ordered NiGe0.125Si0.875 (#146) | PBE | atomic volume 11.8 Å³/atom
Tb2Ni12P7 (P-6) | PBE | a-axis length 9.028 Å | c-axis lattice parameter 3.693 Å
Mg3Cu2O5 (I4/mmm) | SevenNet-l3i5 (machine-learned potential) | lowest zone-centre optic mode frequency (negative when imaginary) 82.94 cm⁻¹
Ga5AlN6 (#156), +0.8% biaxial strain in the (0001) plane | HSE06@PBE | calculated lowest direct band-gap energy E_dir 3.412 eV
Sn3Ge4Te7 (#12) | revTPSS (remark: doubtful: the gap is so narrow that the bands may be crossed or inverted) | calculated lowest direct band-gap energy E_dir 0.112 eV
CoBiSbTe4, sheet | HSEsol (remark: doubtful: this k-mesh is coarse for a metal) | work function φ 4.42 eV
MnP-type ruthenium monoarsenide, -2% uniaxial strain along [001] | r2SCAN | atomic volume 15.2 Å³/atom
ZnSiCl6 (#148) | r2SCAN | atomic volume 20.5 Å³/atom
SnGeSi (#8), +0.8% biaxial strain in the (001) plane | PBE (remark: doubtful: the gap is so narrow that the bands may be crossed or inverted) | calculated lowest direct band-gap energy E_dir 0.071 eV
NbW2 (#69), +1.6% biaxial strain in the (001) plane | PBE | a-axis length 3.260 Å | cell parameter along the b axis 4.624 Å | c-axis lattice parameter 13.49 Å | density 15.04 g/cc | mean NN distance 2.748 Å | shortest Nb–neighbor distance in the first coordination shell 2.807 Å
PdNi3Si4 (Pm) | PBEsol | average DOS within approximately ±0.2 eV of the Fermi level 0.315 states/eV per atom
ilmenite-type calcium metastannate, +1% uniaxial strain along [0001] | PBEsol | strain energy 0.479 meV atom⁻¹ | tension-positive uniaxial stress 1.381 GPa